DFT results

According to DFT-PBEsol, trigonal VMoN$_{2}$ (space group P$\bar{3}$m1) has a formation energy of -0.93 eV/atom.
According to AM05, Hf5P5O2 (space group C2/m) has a formation energy of -1.59 eV/atom.
At the DFT-PBE level, MgCu2-type LaAl$_{2}$ shows a formation energy of -0.51 eV/atom. When LaAl2 (Fd-3m) is measured, the formation enthalpy is -36.1 kcal/mol (298 K).
According to DFT (LDA), orthorhombic Ag$_{5}$NiSn$_{2}$ (space group Pmm2) has a formation energy of 0.00 eV/atom.
At the PET-MAD-S 1.6+D3(BJ) (machine-learned potential) level, hexagonal ZnS (space group P6$_{3}$/mmc) (initial structure: P63/mmc) shows a formation energy of -0.78 eV/atom. As measured, ZnS (phase not stated) has a formation enthalpy of -48.5 kcal/mol (298 K).
According to optB86b-vdW, monoclinic H$_{4}$FeNiO$_{4}$ (space group P2/m) (remark: doubtful: it includes the strain energy of another functional's geometry) has a formation energy of -0.93 eV/atom.
At the PET-OMAD-S (machine-learned potential) level, Cs2AgInBr3Cl3 (space group Cmcm) shows a formation energy of -1.34 eV/atom.
According to DFT-PBE, Sn2CSi5 (space group Cmm2) has a formation energy of 0.39 eV/atom.